{"compound": "Na2Ca2AsSb", "space_group": "P4mm", "method": "HSE06@PBE", "calculated band gap [eV]": 1.48}
{"compound": "CsCl-type LiHg", "space_group": "Pm-3m", "system": "+1.5% uniaxial strain along [110], other dimensions held", "method": "PET-OMat-S (machine-learned potential)", "remark": "without LO-TO splitting", "highest-frequency Γ mode without LO–TO splitting [cm-1]": 244}
{"compound": "cubic LuYOsZn", "space_group": "F-43m, no. 216", "method": "GGA-PBEsol", "bulk modulus K [GPa]": 113}
{"compound": "NaCuNb2O6", "space_group": "R3", "method": "MACE-MPA-0 (machine-learned potential)", "atomic volume [Å³/atom]": 12.1}